Computed values

When antipolar orthorhombic (Pbca) Hf0.5Zr0.5O2 with Ba on 3.12% of the cation sites and compensating vacancies on 1.56% of the O sites (clamped to the polar phase's (111) plane at -3% biaxial strain, in its own lowest orientation, one quasi-random Zr16Hf15BaO63 cell) is calculated with r2SCAN+rVV10, the average effective coordination number of Ba is 7.2, the average first-shell bond length of Ba is 2.612 Å, the average effective coordination number of Hf is 6.7, the average first-shell bond length of Hf is 2.108 Å, the average effective coordination number of Zr is 6.7 and the average first-shell bond length of Zr is 2.128 Å.